{"formula": "Ta", "sg": "Im-3m", "xc": "LDA (VWN)", "DOS(EF) [states/eV per atom]": 1.297, "mean magnitude of the group velocity on the Fermi surface [10⁵ m/s]": 6.400}
{"formula": "Ge2SSe", "case": "two-dimensional structure, in-plane εxx = εyy = +1.2%", "xc": "LDA", "remark": "doubtful", "effective mass of electrons [m_0]": 0.20}